Calculated properties

Task: estimate the r²SCAN+rVV10 result for Cs3Nd2BiSe6 (C2/m).
Answer: CBM effective mass 0.62 m_e

Task: estimate the r2SCAN result for Li₅NpN₄ (Immm, #71).
Answer: CBM effective mass 4.80 m_e

Q: What does r2SCAN give for CdH₂Se₂O₈ (P2₁/c, #14)?
A: The CBM effective mass is 0.51 m_e.

Q: What does r²SCAN+rVV10 give for BaFe₂Se₃ (Pm, #6)?
A: The CBM effective mass is 6.10 m_e.

Q: What does r²SCAN+rVV10 give for Sr₃SnH₂ (Cmcm, #63)?
A: The CBM effective mass is 0.26 m_e.

Task: estimate the r²SCAN+U result for Ba₂CeWO₆ (P-1, #2).
Answer: CBM effective mass 0.96 m_e

Task: estimate the r²SCAN+rVV10 result for Ba₂H₂O (Ibam, #72).
Answer: CBM effective mass 0.64 m_e

Task: estimate the r2SCAN result for La₃CF₅ (C2/c, #15).
Answer: CBM effective mass 3.60 m_e

Q: What does r2SCAN give for InNb₃O₉ (P2₁, #4)?
A: The CBM effective mass is 1.20 m_e.

Q: What does r²SCAN+rVV10 give for Sr4AsS2Cl (I4/mmm)?
A: The CBM effective mass is 0.41 m_e.

Task: estimate the r2SCAN result for ZrNb₃(PO₄)₆ (R3, #146).
Answer: CBM effective mass 4.60 m_e

Q: What does r²SCAN+rVV10 give for Ba₃Si₂P₄ (C2/c, #15)?
A: The CBM effective mass is 0.39 m_e.

Q: What does r2SCAN give for Sr₂YBiO₆ (P2₁/c, #14)?
A: The CBM effective mass is 0.67 m_e.

Q: What does r2SCAN give for LiBaGaF6 (P312)?
A: The CBM effective mass is 0.58 m_e.

Task: estimate the r2SCAN result for ThMgAsN (R-3m, #166).
Answer: CBM effective mass 0.51 m_e

Q: What does r²SCAN+U give for Fe₂PdO₅ (C2/c, #15)?
A: The CBM effective mass is 1.10 m_e.

Q: What does r²SCAN+rVV10 give for BaGeS₃ (P2₁/c, #14)?
A: The CBM effective mass is 0.96 m_e.

Q: What does r²SCAN+U give for ZrV3O9 (Cc)?
A: The CBM effective mass is 1.30 m_e.

Task: estimate the r2SCAN result for K₂AlF₅ (P4/mmm, #123).
Answer: CBM effective mass 0.65 m_e

Q: What does r2SCAN give for Na₂PtRh₂O₆ (C2/m, #12)?
A: The CBM effective mass is 1.40 m_e.

Q: What does r²SCAN+rVV10 give for Tl₃Nd₂NpS₆ (C2/m, #12)?
A: The CBM effective mass is 1.00 m_e.

Q: What does r²SCAN+rVV10 give for TbErNCl₃ (C2/m, #12)?
A: The CBM effective mass is 1.50 m_e.

Task: estimate the r2SCAN result for Sr₃Ce₂ZrN₆ (C2/m, #12).
Answer: CBM effective mass 0.72 m_e

Task: estimate the r²SCAN+rVV10 result for KTlSnSe₂ (C2/m, #12).
Answer: CBM effective mass 0.40 m_e